Task: estimate the r²SCAN+rVV10 with HSE06 band edges result for MoTeS on MoSi2N4 (remark: this method failed a lab check: barrier for holes).
Answer: valence band offset E<sub>v</sub>(MoSi<sub>2</sub>N<sub>4</sub>) − E<sub>v</sub>(MoTeS) 0.249 eV

Task: estimate the r²SCAN+rVV10 with HSE06 band edges result for the tetragonal AgAlS<sub>2</sub>(110)/orthorhombic In<sub>4</sub>Se<sub>3</sub>(100) heterojunction.
Answer: valence band offset E<sub>v</sub>(AgAlS<sub>2</sub>) − E<sub>v</sub>(In<sub>4</sub>Se<sub>3</sub>) -1.39 eV and conduction band offset E<sub>c</sub>(AgAlS<sub>2</sub>) − E<sub>c</sub>(In<sub>4</sub>Se<sub>3</sub>) 1.18 eV

Task: estimate the DFT-HSE06 result for the tetragonal AgAlS<sub>2</sub>(110)/tetragonal ZnGeP<sub>2</sub>(110) heterojunction, coincidence cell 2 (remark: this method missed its lab check).
Answer: valence band offset E<sub>v</sub>(AgAlS<sub>2</sub>) − E<sub>v</sub>(ZnGeP<sub>2</sub>) -1.11 eV and conduction band offset E<sub>c</sub>(AgAlS<sub>2</sub>) − E<sub>c</sub>(ZnGeP<sub>2</sub>) 0.21 eV

Task: estimate the r²SCAN with dielectric-dependent hybrid r²SCAN band edges result for the interface between epitaxial CaF<sub>2</sub> and Si(111) (remark: doubtful; this method failed its lab check).
Answer: internal photoemission threshold 3.35 eV

Q: What does DFT-r2SCAN give for the amorphous Al<sub>2</sub>O<sub>3</sub>–Sb<sub>3</sub>Al interface (remark: a learned potential made the glass; this method failed a lab check: effective work function on HfO₂)?
A: The WF_eff is 4.303 eV.

Q: What does r²SCAN+rVV10 give for Tl(0001) deposited on α-cristobalite-structured SiO<sub>2</sub>(001)?
A: The interlayer distance at the interface is 1.26 Å.

Task: estimate the r²SCAN+rVV10 with HSE06 band edges result for tetragonal Zn<sub>3</sub>P<sub>2</sub>(001) covered by cubic FeNi<sub>3</sub>(100) (remark: this method failed a lab check: a barrier's change between two metals on one substrate).
Answer: Schottky barrier Φ<sub>n</sub> 1.05 eV and Schottky barrier Φ<sub>p</sub> 0.12 eV

Task: estimate the r²SCAN+rVV10 result for monoclinic CuAl(10-1) grown on tetragonal NbP(101).
Answer: interface separation energy 2.57 J/m2, shortest nearest-neighbour distance across the interface 2.23 Å and contact potential difference (CPD) 0.00 eV

Q: What does r²SCAN+rVV10 give for hexagonal Zn(0001) grown on tetragonal CuGaSe<sub>2</sub>(101) (remark: this method failed a lab check: work of separation)?
A: The interface separation energy is 0.65 J/m2.

Task: estimate the r²SCAN+rVV10 result for RuAl(110) deposited on MgF<sub>2</sub>(101).
Answer: interlayer distance at the interface 2.15 Å

Task: estimate the DFT-r2SCAN result for CoRh on amorphous ZrO2 (remark: a learned potential made the glass; this method failed a lab check: effective work function on HfO₂).
Answer: WF_eff 4.676 eV

Task: estimate the r²SCAN+rVV10 with HSE06 band edges result for I-42d CdSiAs2(110) on F-43m ErAuSn(110) (remark: 4f levels left out).
Answer: valence band offset E<sub>v</sub>(CdSiAs<sub>2</sub>) − E<sub>v</sub>(ErAuSn) -0.87 eV and conduction band offset E<sub>c</sub>(CdSiAs<sub>2</sub>) − E<sub>c</sub>(ErAuSn) 0.56 eV